crystal & symmetry & case & expt. & functional & remark & result \\
\hline
La$_{4}$As$_{2}$TeS & Imma & V$_{\mathrm{La}}^{×}$ (next to 3 As, 1 S and 2 Te), 32-atom cell & - & LDA & - & average DOS within approximately ±0.4 eV of the Fermi level 0.281 states/eV per atom \\
2H-ZnSe & - & Ca$_{\mathrm{Zn}}$, 1 in 24 & undoped ZnSe (wurtzite, P63mc): band gap 2.79 eV (0 K) & HSE06 & - & calculated largest E$_{g}$ near the Fermi energy 2.397 eV; calculated highest occupied to lowest unoccupied eigenvalue gap 2.397 eV \\
AlNi$_{6}$Te$_{2}$ & Cm & Al$_{\mathrm{i}}^{×}$, 36-atom cell & - & r2SCAN+SOC & doubtful: a label or description may not fit the structure that was computed & average DOS within approximately ±0.4 eV of the Fermi level 0.654 states/eV per atom \\
(100)-oriented Al$_{2}$PdTi$_{3}$ surface & Cmmm & 9.5 Å film & - & PBEsol & - & work function φ 4.12 eV \\
La5SnTe4 & I4/m & - & - & r2SCAN & - & heat of formation -1.71 eV/atom \\
Pt$_{2}$TiZrSi$_{2}$ & P-4m2 & Ga$_{\mathrm{Si}}$ (site 2 of 2), 1 in 8 & - & DD-r2SCANH & doubtful & total spin magnetic moment of the cell 0.250 μB; maximum local spin moment 0.093 μB \\
Ir$_{8}$RhTi$_{3}$ & P2/m & - & - & r2SCAN & doubtful: two programs disagree under PBEsol & average DOS within approximately ±0.4 eV of the Fermi level 0.717 states/eV per atom \\
VCdNaO$_{4}$ & Cmcm & Cl$_{\mathrm{O}}$ (2-fold site), 1 in 16 & - & r2SCAN & - & substitution energy 2.41 eV \\
Sn$_{3}$Zr$_{5}$N & P6$_{3}$/mcm & V$_{\mathrm{Zr}}^{×}$ (8-fold site), 36-atom cell & - & r2SCAN & - & average outward movement of the atoms coordinating the defect site -0.092 angstrom; maximum host-atom displacement 0.102 angstrom \\
PdTiZr & P4/nmm & - & - & r2SCAN+rVV10 & - & average DOS within approximately ±0.2 eV of the Fermi level 0.780 states/eV per atom \\
TiSnO$_{3}$ & Pm & Ag$_{\mathrm{Sn}}$, 1 in 6 & - & PBEsol & - & substitution energy 2.41 eV \\
MgZrIn6 & P4/mmm & Cu substituting for Mg, 1 in 4 & - & r2SCAN+D3(BJ)-ATM & - & substitution energy 0.85 eV \\
TiZn$_{2}$O$_{4}$ & Fd-3m & - & optical gap 3.56 eV (cubic inverse spinel, direct Tauc plot, phase assigned within multiphase powder, diffuse reflectance Tauc plot) & HSE06 & - & calculated largest E$_{g}$ near the Fermi energy 5.152 eV; calculated highest occupied to lowest unoccupied eigenvalue gap 5.152 eV \\
HgTe & P3$_{2}$21 & Co$_{\mathrm{Hg}}$, 1 in 12 & undoped HgTe (F-43m): band gap 0.0 eV (300 K) & B1WC & doubtful: the step to a band edge, which was taken from another method's bands, may not hold here & calculated largest E$_{g}$ near the Fermi energy 1.191 eV; calculated highest occupied to lowest unoccupied eigenvalue gap 1.191 eV \\
ZnIr$_{3}$W$_{2}$ & P4/mmm & - & - & vdW-DF-cx & doubtful & average DOS within approximately ±0.4 eV of the Fermi level 0.469 states/eV per atom \\
Sr3Ca3HfO8 & C2/m & - & - & MACE-MPA-0 (machine-learned potential) & - & polycrystalline shear modulus in the Voigt-Reuss-Hill approximation 59.05 GPa; VRH-averaged elastic modulus E 145.8 GPa; highest zone-center phonon frequency of the computed cell 571.3 cm⁻¹; mixing enthalpy with respect to Fm-3m Sr$_{6}$HfO$_{8}$ and Fm-3m Ca$_{6}$HfO$_{8}$ 29.06 meV/atom; ν$_{VRH}$ 0.235; longitudinal wave speed c$_{L}$ in a polycrystal 6.027 km/s \\
(110)-oriented Al$_{2}$CuRu surface & Fm-3m & 10.5 Å film & - & r2SCAN+SOC & - & work function φ 4.78 eV \\
InNi$_{5}$Se & P4/mmm & S$_{\mathrm{Se}}$, 1 in 4 & - & r2SCAN & - & a-axis lattice constant 3.721 angstrom; unit-cell parameter c 6.467 angstrom; avg. dopant–NN distance (8 neighbors) 2.247 angstrom; change in cell volume per atom -1.495 % \\
Zn8S5Te3 & Cm & - & - & HSE06 & - & calculated largest E$_{g}$ near the Fermi energy 1.813 eV; calculated highest occupied to lowest unoccupied eigenvalue gap 1.813 eV \\
ScRhNi4 & F-43m & neutral Sc-on-Rh antisite, 24-atom cell & - & LDA & - & average DOS within approximately ±0.4 eV of the Fermi level 1.308 states/eV per atom; total spin magnetic moment of the cell 0.001 μB; maximum local spin moment 0.000 μB \\
MgAg2Ga5 & Pbam & neutral Ag vacancy, 32-atom cell, from the pure elements & - & PBEsol & - & E$_{form}$ 0.01 eV \\
FeSb$_{4}$ & C222$_{1}$ & Fe$_{\mathrm{i}}^{×}$, 30-atom cell & - & HSE06 & - & calculated largest E$_{g}$ near the Fermi energy 0.590 eV; calculated highest occupied to lowest unoccupied eigenvalue gap 0.590 eV \\
Ta$_{5}$Ti & P2$_{1}$/m & Mo$_{\mathrm{Ti}}$, 1 in 4 & - & HSE06 & - & average DOS within approximately ±0.4 eV of the Fermi level 1.041 states/eV per atom \\
PdPt2Zn2O8 & C2 & - & - & r2SCAN & - & heat of formation -0.91 eV/atom \\